First-principles data

YTh2P3 in Immm
functional: r2SCAN meta-GGA
plasma frequency: 4.95 eV
Fermi-surface rms average of vF: 7.31 ×10⁵ m/s
interconnect figure of merit ρλ: 15.0 ×10⁻¹⁶ Ω m²
minimum plasma frequency: 4.80 eV
largest principal plasma frequency: 5.08 eV
ρλ product along the best axis: 14.6 ×10⁻¹⁶ Ω m²

Bi3S4 in #12
functional: r2SCAN+rVV10
imaginary part of the interband dielectric function at 0.5 eV: 8.2
imaginary part of the interband dielectric function at 0.75 eV: 11
imaginary part of the interband dielectric function at 1 eV: 9.7
imaginary part of the interband dielectric function at 1.25 eV: 6.3
imaginary part of the interband dielectric function at 1.5 eV: 4.9
imaginary part of the interband dielectric function at 2 eV: 7.5

Y4As3S in #139
functional: r2SCAN meta-GGA
nearest-neighbour Y–As distance: 2.87 angstrom
nearest-neighbour Y–S distance: 2.88 angstrom

EuSHI in #186
functional: r2SCAN+rVV10
opposite-spin valence band edge below the VBM: 2.96 eV
fully spin-polarised energy range at the bottom of the conduction band: 0.32 eV

Ti2CoRh in Fm-3m
functional: r2SCAN meta-GGA
CIELAB lightness L*: 76
CIE 1976 a* coordinate: 2
b* coordinate in CIELAB colour space: -3
chroma in the CIE L*a*b* colour space: 4

Al2ScSr3O8 in #15
functional: r2SCAN meta-GGA
opposite-spin valence band edge below the VBM: 0.03 eV
fully spin-polarised energy range at the bottom of the conduction band: 3.86 eV

PbAg2SrBr6 in #148
functional: r2SCAN+rVV10
E_f: -1.17 eV atom⁻¹

Co2La5 in #15
functional: r2SCAN meta-GGA
G: 14.0 GPa
Young's modulus E: 37.1 GPa
Poisson coefficient: 0.33
ρ: 6.74 g cm⁻³
bulk modulus: 36.2 GPa
universal elastic anisotropy (AU): 0.47

Pt6TiSc5 in #71
functional: r2SCAN meta-GGA
Sc 3d contribution to N(EF) in states per eV per Sc atom: 0.67
Ti 3d contribution to N(EF) in states per eV per Ti atom: 1.15
Pt 5d contribution to N(EF) in states per eV per Pt atom: 0.27

BiPdSr in #62
functional: r2SCAN+rVV10
volume per atom: 26.0 Å³ per atom

LuCuS2 in Pnma
functional: r2SCAN meta-GGA
E_f: -1.55 eV atom⁻¹

V10Mg9O24 in #2
functional: r2SCAN+U shifted to the HSE06 gap
long-wavelength refractive index: 1.98
high-frequency dielectric constant ε∞: 3.94
optical constant n at 589 nm: 2.06
double refraction at long wavelengths: 0.071
refractive-index anisotropy at 589 nm: 0.112
E_onset (direct absorption, α = 1/μm): 2.95 eV

ZnAl2Se4 in I-42m
functional: r2SCAN meta-GGA
magnitude of the Al quadrupole coupling constant: 0.748 MHz
Al NQR frequency ν_NQR (highest line): 0.224 MHz
principal EFG component Vzz at the Se site: -16.9 ×10²¹ V/m²
(Vxx − Vyy)/Vzz at the Se site: 0.30

cubic antiperovskite copper palladium nitride
functional: r2SCAN meta-GGA
density of states at the Fermi level: 0.058 per eV per atom

GaCa6Sb2 in #189
functional: r2SCAN+rVV10
compression modulus: 38 GPa

Zn2AuCa8 in #8
functional: r2SCAN meta-GGA
nearest-neighbour Ca–Zn distance: 3.02 angstrom
nearest-neighbour Ca–Au distance: 3.07 angstrom